r2SCAN+D3(BJ)-ATM predicts that Al2 Ga3 In1 P6 (C2) has a mean clamped-ion dielectric constant of 8.725 and a direction-averaged n(0) of 2.954.